Simulation summary

Ca4NiO5 (R-3m) | r2SCAN+U | net magnetization: 0.0 μB per atom
La2Pd2Cu15 (C2/m) | r2SCAN | V/N: 15 Å3/atom
Br2Cl2Cs2Sr (No. 139) | HSEsol | calculated VBM–CBM gap: 5.7 eV
Heusler LiNi2Sn | PBE | ΔEf: -0.3 eV per atom
magnesium fluorosilicate (No. 87) | r2SCAN | density: 2.90 g/cm³ | energy above the lowest-energy combination of other phases: 6 meV/atom | E_coh per atom: 5.06 eV per atom
Na2O5WZn (No. 129) | r2SCAN | compression modulus: 79 GPa
CaLa2O4 (No. 166) | PBE | V/N: 16 Å3/atom
K2PbO3 (Cmc21) | r2SCAN (remark: the crystal is unstable) | energy cost of O2 loss: 2.12 eV per molecule
In2Na (No. 216) | r2SCAN | density: 4.89 g/cm³ | E_coh per atom: 2.11 eV per atom | DOS at EF: 0.48 per eV per atom
Sn2P2Se6 (C2/m) | optB86b-vdW | net magnetization: 0.0 μB per atom
Li3CoO4 (Cmmm) | r2SCAN+U | ΔEf: -1.6 eV per atom
vacancy-ordered double perovskite potassium hexabromostannate (No. 225) | r2SCAN+rVV10 | V/N: 32 Å3/atom